First-principles data

Within r2SCAN, a lanthanum–hydrogen defect pair (La(Zr)–Hᵢ) in monoclinic ZrO₂ (P2₁/c) (charge -2) (remark: such values missed their lab check) is found to have an O 1s initial-state CLS (binding-energy scale, perfect-crystal reference) of one atom at a distance of 1.9 Å from the defect centre of -0.76 eV, an O 1s initial-state CLS (binding-energy scale, perfect-crystal reference) of one atom at a distance of 2.1 Å from the defect centre of -0.66 eV, an O 1s initial-state CLS (binding-energy scale, perfect-crystal reference) of one atom at a distance of 2.7 Å from the defect centre of -0.44 eV, an initial-state O 1s core-level binding-energy shift relative to the perfect crystal (single atom 2.8 Å from the defect center, lower value of the 2 inequivalent sites at that distance) of -0.55 eV, an initial-state O 1s core-level binding energy shift relative to the pristine crystal for an atom 2.8 Å from the defect center (higher value of 2 inequivalent site types at that distance) of -0.28 eV and an O 1s initial-state CLS (binding-energy scale, perfect-crystal reference) of one atom at a distance of 2.9 Å from the defect centre of -0.19 eV.
Ga on Al's site next to Zn on Al's site in α-Al2O3 (R-3c) (charge -1) was studied in r2SCAN (remark: such values missed their lab check), where its initial-state O 1s core-level binding-energy shift relative to the perfect crystal (single atom 3.0 Å from the defect center, lower value of the 2 inequivalent sites at that distance) equals -0.92 eV, its initial-state O 1s core-level binding energy shift relative to the pristine crystal for an atom 3.0 Å from the defect center (higher value of 2 inequivalent site types at that distance) equals -0.52 eV, its initial-state O 1s core-level binding-energy shift relative to the perfect crystal (single atom 3.2 Å from the defect center, lower value of the 2 inequivalent sites at that distance) equals -0.66 eV and its initial-state O 1s core-level binding energy shift relative to the pristine crystal for an atom 3.2 Å from the defect center (higher value of 2 inequivalent site types at that distance) equals -0.15 eV.